First-principles data

* bare Si(100), with buckled dimers (p(2×2)) versus amorphous Si2N2O with 1.7 NH2, 3.4 OH and 3.4 NH per nm², initial uptake of SiH4 with no inhibitor, p_precursor = 10 Pa: transition-state theory on optB88-vdW//r2SCAN+rVV10 (no better than guessing on published processes) (remark: r2SCAN+rVV10 missed its lab check on sticking probabilities; first steps on ideal surfaces, not a film's selectivity; one patch of a glass that a learned potential made; the slab has a lower form; this approach missed its lab check on selectivity) log10 of the ratio of the uptake rate on bare Si to that on Si₂N₂O at 400 °C 8.0, log10 of the ratio of the uptake rate on bare Si to that on Si₂N₂O at 500 °C 6.8